Task: estimate the r²SCAN result for YSc4GaN6 (P2/m).
Answer: E_form -1.77 eV per atom

Task: estimate the PBEsol+SOC result for MnCoZn2 intermetallic (No. 139) (at 3 GPa).
Answer: DOS near EF (about ±0.2 eV) 0.506 states/eV per atom, maximum spin magnetic moment on a single atom 3.260 μ_B and maximum absolute site-resolved orbital moment m_orb 0.069 μ_B

Q: What does rSCAN give for MnCo intermetallic (No. 166) (remark: not the ground state; doubtful: it includes the strain energy of another functional's geometry)?
A: The energy per atom referenced to the CsCl-type structure is 839.4 meV per atom.

Q: What does r²SCAN+rVV10 give for Ta3SnSe6Te2 (No. 156) (at 4.5 GPa)?
A: The lattice constant a is 3.529 Å, the c-axis lattice parameter is 24.81 Å, the mass density is 8.628 g/cm³, the mean nearest-neighbour distance is 2.647 Å and the mean Ta-site bond distance (CN = 6) is 2.621 Å.

Task: estimate the PBEsol result for Re2Nb2STe7 (No. 156) (remark: doubtful).
Answer: magnetic moment 0.05 μ_B/atom

Q: What does PET-OMat-S (machine-learned potential) give for Sn8S3Se4Te (P4/mmm)?
A: The lowest ω_opt(Γ) (< 0 if imaginary) is -84.66 cm-1.

Q: What does r²SCAN give for the lead niobium titanium oxide Pb3Nb2TiO9 (No. 164)?
A: The second-order elastic constant C33 is 249.6 GPa, the second-order elastic constant C44 is 83.34 GPa, the Poisson's ratio (Voigt–Reuss–Hill average) is 0.350, the polycrystalline longitudinal sound velocity is 5.645 km s⁻¹, the speed of sound (shear waves, polycrystal) is 2.708 km s⁻¹ and the θD^el is 385.7 K.

Task: estimate the PET-OMat-S (machine-learned potential) result for GaBPAs (Pmm2).
Answer: Hill-averaged shear modulus GH 64.53 GPa, Hill-averaged Young's modulus 158.9 GPa, Poisson's ratio (Voigt–Reuss–Hill average) 0.231, estimated Vickers hardness (empirical correlation) 9.744 GPa, polycrystalline longitudinal sound velocity 6.394 km s⁻¹ and speed of sound (shear waves, polycrystal) 3.782 km s⁻¹

Task: estimate the PBEsol result for FePt2Ag intermetallic (No. 123).
Answer: incompressibility 203 GPa

Q: What does PBEsol give for Fe2Pd9Bi intermetallic (No. 139) (remark: not the ground state)?
A: The volume is 15.0 Å3/atom.

Task: estimate the PBEsol result for Cu4ZnCdSn2S8 (C2) (-2% biaxial strain in the (001) plane).
Answer: ΔE vs. the undeformed cell 6.583 meV per atom and mean in-plane stress σ∥ (positive = tensile) -2.532 GPa

Q: What does r²SCAN give for B2 lead telluride (at 4.5 GPa)?
A: The DOS near EF (about ±0.2 eV) is 0.571 states/eV per atom and the average vF is 6.628 10⁵ m/s.

Task: estimate the BEEF-vdW result for Y2Zn17 intermetallic (No. 166) (+2.4% biaxial strain in the (0001) plane, other dimensions held).
Answer: 589 nm reflectivity 72.69 %, optical constant n at 589 nm 3.112, 589 nm extinction coefficient 5.355, optical constant n at 193 nm 0.259 and 193 nm extinction coefficient 1.905

Task: estimate the PBEsol result for La2IrIn8 intermetallic (No. 123) (-1% uniaxial strain along [110]).
Answer: DOS near EF (about ±0.4 eV) 0.401 states/eV per atom, ΔE vs. the undeformed cell 0.749 meV per atom and longitudinal stress in uniaxial tension (+) or compression (−) -0.994 GPa

Q: What does PBEsol give for Nb5Ir7 intermetallic (No. 25) (+1.2% uniaxial strain along [010])?
A: The calculated band gap is 0.00 eV.

Task: estimate the PBEsol result for NbCo4Pt intermetallic (No. 216) (+3% biaxial strain in the (001) plane) (remark: doubtful).
Answer: magnetocrystalline anisotropy K per atom (K > 0 for an easy axis) 0.108 meV per atom and magnetocrystalline anisotropy constant K (K > 0 for an easy axis) 1.395 MJ/m³